Simulation summary

Within r2SCAN meta-GGA, PdZr6Te2 (P-62m, #189) is found to have a formation enthalpy of -0.69 eV/atom.
Within rVV10, a sheet of Ti2ZrSe6 (C2/m, #12) (1-layer) is found to have a formation enthalpy of -1.04 eV/atom.
Pd2La2Ge (P4/mbm, #127) was studied in r2SCAN meta-GGA, where its formation enthalpy equals -0.85 eV/atom.
ordered Cd0.4Zn0.6S0.8Se0.2 (Imm2, #44) was studied in r²SCAN+rVV10 (remark: doubtful: it includes the strain energy of another functional's geometry), where its formation enthalpy equals -0.90 eV/atom.
Within PET-OMat-S (machine-learned potential), ZnPdYb (Pnma, #62) (remark: doubtful: it relaxed to a cell whose proportions differ from the given one's by over 8%) is found to have a formation enthalpy of -0.78 eV/atom.
Mo2Se3Te (P-1) was studied in r²SCAN+SOC (remark: doubtful: it includes the strain energy of another functional's geometry), where its formation enthalpy equals -0.56 eV/atom.
Al3IrMg2 (P63/mmc, #194) was studied in MACE-MPA-0 (machine-learned potential), where its formation enthalpy equals -0.46 eV/atom.
Ti2SbTe2 (R-3m, #166) was studied in r²SCAN+D3(BJ), where its formation enthalpy equals -0.67 eV/atom.
Ca2N2S (C2/c) was studied in r2SCAN meta-GGA, where its formation enthalpy equals -1.30 eV/atom.
ZnAg2Sc (Cmcm, #63) was studied in SG4 (remark: doubtful: it includes the strain energy of another functional's geometry), where its formation enthalpy equals -0.21 eV/atom.
CeGaO3 (cerium gallate) (R-3c, #167) was studied in GGA-PBEsol, where its formation enthalpy equals -2.65 eV/atom.
HfCs2Br2Cl3I (Fmm2, #42) was studied in r2SCAN meta-GGA, where its formation enthalpy equals -2.11 eV/atom.
ordered Ti5Si0.5Ge0.5 (C2/m, #12) was studied in r²SCAN+D3(BJ)-ATM+SOC, where its formation enthalpy equals -0.29 eV/atom.
Pd3Mo2 (I4/mmm, #139) was studied in MACE-MPA-0 (machine-learned potential), where its formation enthalpy equals -0.05 eV/atom.
Within HSE06 hybrid DFT, WVO4 (Pbcn) (remark: not the ground state; doubtful: it includes the strain energy of another functional's geometry) is found to have a formation enthalpy of -2.27 eV/atom.
Within HSE06 hybrid DFT, PbSn3Cd2Be2As8 (C2, #5) (remark: doubtful: it includes the strain energy of another functional's geometry) is found to have a formation enthalpy of -0.17 eV/atom.
Zr3Ti2Zn (P4/mmm) was studied in GGA-PBEsol, where its formation enthalpy equals -0.05 eV/atom.
Within r²SCAN+SOC, InAuZr (P-62m, #189) (remark: doubtful: it includes the strain energy of another functional's geometry) is found to have a formation enthalpy of -0.55 eV/atom.
Within r²SCAN+rVV10, NiSiSe (Pca21) is found to have a formation enthalpy of -0.35 eV/atom.
PdV2 (P4/nmm, #129) was studied in DFT-LDA (remark: doubtful: it includes the strain energy of another functional's geometry), where its formation enthalpy equals -0.18 eV/atom.
Pd2P (Cmc21) was studied in GGA-PBEsol, where its formation enthalpy equals -0.49 eV/atom.
Within PET-OMAD-S (machine-learned potential), Al6AuAg5Sc6 (P3, #143) is found to have a formation enthalpy of -0.47 eV/atom.
Within r2SCAN meta-GGA, Rb2Pt4Se3S3 (P1) is found to have a formation enthalpy of -0.79 eV/atom.
Within HSE06 hybrid DFT, Al2In4N3AsP2 (R3, #146) (remark: doubtful: it includes the strain energy of another functional's geometry) is found to have a formation enthalpy of -0.09 eV/atom.
A sheet of OsNaOCl4 (C2/m, #12) (1-layer) was studied in rev-vdW-DF2, where its formation enthalpy equals -1.04 eV/atom.
LaRuIn4 (Pmma) was studied in r²SCAN+SOC (remark: doubtful: it includes the strain energy of another functional's geometry), where its formation enthalpy equals -0.46 eV/atom.
Co5Fe4 (I4/mmm, #139) was studied in GGA-PBEsol, where its formation enthalpy equals 0.01 eV/atom.
When GeSe2 (phase not stated) is measured, the formation enthalpy is -90 kJ/mol, or -0.311 eV/atom (298 K). GeSe2 (germanium diselenide) (P3121, #152) was studied in GGA-PBEsol, where its formation enthalpy equals -0.15 eV/atom.
VCs2F4 (I4/mmm, #139) was studied in r2SCAN meta-GGA (remark: not the ground state), where its formation enthalpy equals -3.04 eV/atom.
Within PET-OMAD-S (machine-learned potential), In2AlGa5P6Sb2 (Cm) is found to have a formation enthalpy of -0.23 eV/atom.
PbRuO3 (P21/m) was studied in DFT-LDA (remark: doubtful: it includes the strain energy of another functional's geometry), where its formation enthalpy equals -1.27 eV/atom.
Within r2SCAN meta-GGA, Al10As8BiP (P-4, #81) is found to have a formation enthalpy of -0.56 eV/atom.